First-principles data

PBEsol predicts that NaIn3As2Se2 [P-4m2] (remark: without LO-TO splitting) has a highest phonon wavenumber at q = 0 (without LO–TO splitting) of 228 cm-1. PBEsol gives Au8Zn2Tl [#12] (remark: without LO-TO splitting) a highest phonon wavenumber at q = 0 (without LO–TO splitting) of 206 cm-1. CHGNet 0.3.0 (machine-learned potential) predicts that Y2CrAlO6 [#123] (remark: not the ground state; without LO-TO splitting) has a highest phonon wavenumber at q = 0 (without LO–TO splitting) of 897 cm-1. PBEsol predicts that CsKBi3 [#69] (remark: without LO-TO splitting) has a highest phonon wavenumber at q = 0 (without LO–TO splitting) of 130 cm-1. PBEsol gives SrCuSb [#129] (remark: doubtful: differences from other cells or methods may come from unequal k-meshes, smearings or other settings; without LO-TO splitting) a highest phonon wavenumber at q = 0 (without LO–TO splitting) of 156 cm-1. r2SCAN predicts that Ru2NiSn [#123] (remark: without LO-TO splitting) has a highest phonon wavenumber at q = 0 (without LO–TO splitting) of 272 cm-1. PBEsol gives AgScS2 [#156] (remark: without LO-TO splitting) a highest phonon wavenumber at q = 0 (without LO–TO splitting) of 355 cm-1. PBEsol predicts that Ta4RhSi [#97] (remark: without LO-TO splitting) has a highest phonon wavenumber at q = 0 (without LO–TO splitting) of 403 cm-1. SevenNet-0 (machine-learned potential) gives Co4Sb4SeS3 [#146] (remark: without LO-TO splitting) a highest phonon wavenumber at q = 0 (without LO–TO splitting) of 238 cm-1. rVV10 predicts that Sn3TiSSe7 [#8] (remark: without LO-TO splitting) has a highest phonon wavenumber at q = 0 (without LO–TO splitting) of 315 cm-1. PET-OMat-S (machine-learned potential) gives Rb3TlNa2Li2Te4 [Fmm2] (remark: without LO-TO splitting) a highest phonon wavenumber at q = 0 (without LO–TO splitting) of 255 cm-1. PBEsol gives Rh5InAl4 [#123] (remark: without LO-TO splitting) a highest phonon wavenumber at q = 0 (without LO–TO splitting) of 403 cm-1.